cubic CeO2(110)/orthorhombic Sb2S3(100) junction by r2SCAN+rVV10 → work of separation W_sep 0.45 J/m^2, shortest film–substrate distance 2.27 Å, interface dipole potential -1.39 eV
Ta(110) on Sn-ended Ti2SnC(0001) (211 MAX structure) by r2SCAN+rVV10 → work of separation W_sep 3.76 J/m^2, Wad (capped at 2γ_metal) 3.76 J/m^2, Young–Dupré contact angle 72 deg, interlayer distance at the interface 2.36 Å
orthorhombic LaGaO3(110)/hexagonal WSe2(0001) junction by r2SCAN+rVV10 → work of separation W_sep 0.36 J/m^2, shortest film–substrate distance 3.09 Å, interface dipole potential -0.05 eV
bcc W(110)/rhombohedral Sb2Te2Se(0001) junction by r2SCAN+rVV10 (remark: this method failed a lab check: work of separation) → work of separation W_sep 1.94 J/m^2
Pd(001) on WB(110) (α-MoB structure) by r2SCAN+rVV10 (remark: this method failed its lab check) → work of separation W_sep 4.02 J/m^2, Wad (capped at 2γ_metal) 4.02 J/m^2, Young–Dupré contact angle 24 deg
cubic TiIr3(110)/trigonal Ge2Sb2Te5(0001) junction by r2SCAN+rVV10 (remark: this method failed a lab check: work of separation) → work of separation W_sep 2.05 J/m^2
hexagonal Pt2Ge(10-10)/monoclinic MgGeO3(110) junction by r2SCAN+rVV10 (remark: this method failed a lab check: work of separation) → work of separation W_sep 0.83 J/m^2
Pt(111) on SiO2(100) (rutile structure) by r2SCAN+rVV10 (remark: this method failed a lab check: a work of adhesion's change between two substrates) → work of separation W_sep 0.44 J/m^2, Wad (capped at 2γ_metal) 0.44 J/m^2, Young–Dupré contact angle 142 deg
rutile RuO2(110)/orthorhombic Na2S5(110) junction by r2SCAN+rVV10 (remark: this method failed a lab check: work of separation) → work of separation W_sep 0.88 J/m^2
β-K2SO4(001)/orthorhombic Sc2Se3(001) junction by r2SCAN+rVV10 → work of separation W_sep 0.43 J/m^2, shortest film–substrate distance 2.06 Å, interface dipole potential -1.69 eV
tetragonal Mo2B(001)/cubic Pd3Sn(100) junction by r2SCAN+rVV10 → work of separation W_sep 4.85 J/m^2, shortest film–substrate distance 2.63 Å, contact potential Vc -0.18 eV
P63/mmc Ti3Al(0001) on I41/amd BaCu2O2(100) by r2SCAN+rVV10 (remark: this method failed a lab check: work of separation) → work of separation W_sep 3.01 J/m^2
Fd-3m Gd2Sn2O7(110) on Pa-3 MgTe2(110) by r2SCAN+rVV10 → work of separation W_sep 0.76 J/m^2, shortest film–substrate distance 1.95 Å, interface dipole potential -0.28 eV
hexagonal VP(10-10)/cubic TiW(100) [bcc (100)] junction by r2SCAN+rVV10 → work of separation W_sep 3.97 J/m^2, shortest film–substrate distance 2.35 Å, contact potential Vc 1.03 eV
monoclinic CuAl(001)/cubic CsH(100) junction by r2SCAN+rVV10 (remark: this method failed a lab check: work of separation) → work of separation W_sep 0.93 J/m^2
hexagonal Ti5Si3(10-11)/trigonal Si3N4(10-10) junction by r2SCAN+rVV10 (remark: this method failed a lab check: work of separation) → work of separation W_sep 2.96 J/m^2